{"formula": "Cd4S3Te", "sg": "#156", "case": "-1.2% biaxial strain in the (0001) plane", "xc": "DFT-PBEsol", "lowest zone-centre optic mode frequency (negative when imaginary) [cm^-1]": 26.34}
{"formula": "Sn2TaNb3Ge4Sb2", "sg": "#107", "xc": "SevenNet-l3i5 (machine-learned potential)", "lowest zone-centre optic mode frequency (negative when imaginary) [cm^-1]": 37.76}
{"formula": "Pb2HfZrO6", "sg": "#123", "case": "at 3 GPa", "xc": "MACE-MPA-0+D3(BJ) (machine-learned potential)", "lowest zone-centre optic mode frequency (negative when imaginary) [cm^-1]": -117.4}
{"formula": "AlB2N2P", "sg": "#8", "case": "-1.5% uniaxial strain along [001], other dimensions held", "xc": "PET-MAD-S 1.6+D3(BJ) (machine-learned potential)", "lowest zone-centre optic mode frequency (negative when imaginary) [cm^-1]": 176.3}
{"formula": "MgSiN2", "sg": "#156", "case": "on the lattice of MgGeN2", "xc": "DFT-PBEsol", "lowest zone-centre optic mode frequency (negative when imaginary) [cm^-1]": 215.3}
{"formula": "TaAl", "sg": "#187", "xc": "PET-OMat-S (machine-learned potential)", "lowest zone-centre optic mode frequency (negative when imaginary) [cm^-1]": 211.0}
{"formula": "AlCu", "sg": "#123", "xc": "PET-OMat-S (machine-learned potential)", "lowest zone-centre optic mode frequency (negative when imaginary) [cm^-1]": 214.3}
{"formula": "Ba3HfZr2O9", "sg": "P4/mmm", "xc": "SevenNet-l3i5 (machine-learned potential)", "lowest zone-centre optic mode frequency (negative when imaginary) [cm^-1]": 62.79}
{"formula": "Al3NP2", "sg": "#21", "xc": "MACE-MPA-0 (machine-learned potential)", "lowest zone-centre optic mode frequency (negative when imaginary) [cm^-1]": 117.9}
{"formula": "AlTaN2O", "sg": "#69", "xc": "MACE-MPA-0 (machine-learned potential)", "lowest zone-centre optic mode frequency (negative when imaginary) [cm^-1]": -353.8}
{"formula": "InGaSe2", "sg": "#186", "case": "-1.5% biaxial strain in the (0001) plane", "xc": "PET-OMat-S+D3(BJ) (machine-learned potential)", "lowest zone-centre optic mode frequency (negative when imaginary) [cm^-1]": 18.29}
{"formula": "Na2TaBiO6", "sg": "P4/mmm", "xc": "DFT-PBEsol", "lowest zone-centre optic mode frequency (negative when imaginary) [cm^-1]": -192.1}
{"formula": "Ga4PAsSb2", "sg": "Cm", "xc": "DFT-PBE", "lowest zone-centre optic mode frequency (negative when imaginary) [cm^-1]": 46.18}
{"formula": "Ti2TaVC4", "sg": "#12", "xc": "SevenNet-l3i5 (machine-learned potential)", "lowest zone-centre optic mode frequency (negative when imaginary) [cm^-1]": 124.6}
{"formula": "La2ScTi", "sg": "#25", "xc": "PET-OMat-S (machine-learned potential)", "lowest zone-centre optic mode frequency (negative when imaginary) [cm^-1]": 18.75}
{"formula": "Na3Li3Sb2", "sg": "P3m1", "xc": "PET-MAD-S 1.6 (machine-learned potential)", "lowest zone-centre optic mode frequency (negative when imaginary) [cm^-1]": 43.41}
{"formula": "In2AlPSb2", "sg": "#156", "xc": "PBE+D4", "lowest zone-centre optic mode frequency (negative when imaginary) [cm^-1]": 31.38}
{"formula": "wurtzite GaAs", "xc": "RPBE", "lowest zone-centre optic mode frequency (negative when imaginary) [cm^-1]": 58.34}
{"formula": "gamma-CuBr", "case": "+2% uniaxial strain along [111]", "xc": "PET-OMAD-S (machine-learned potential)", "lowest zone-centre optic mode frequency (negative when imaginary) [cm^-1]": 137.7}
{"formula": "CoFePtNi", "sg": "#47", "xc": "SevenNet-l3i5 (machine-learned potential)", "lowest zone-centre optic mode frequency (negative when imaginary) [cm^-1]": 61.51}
{"formula": "NaCuSe", "sg": "#129", "case": "+2% uniaxial strain along [110]", "xc": "CHGNet 0.3.0 (machine-learned potential)", "lowest zone-centre optic mode frequency (negative when imaginary) [cm^-1]": -53.07}
{"formula": "TaRhCo2", "sg": "#123", "xc": "SevenNet-0 (machine-learned potential)", "lowest zone-centre optic mode frequency (negative when imaginary) [cm^-1]": 61.13}
{"formula": "YGa2AlP4", "sg": "#6", "xc": "MACE-MPA-0 (machine-learned potential)", "lowest zone-centre optic mode frequency (negative when imaginary) [cm^-1]": 17.22}
{"formula": "MnSi2", "sg": "#139", "xc": "SevenNet-l3i5 (machine-learned potential)", "remark": "doubtful: it relaxed to a cell whose proportions differ from the given one's by over 8%", "lowest zone-centre optic mode frequency (negative when imaginary) [cm^-1]": 285.8}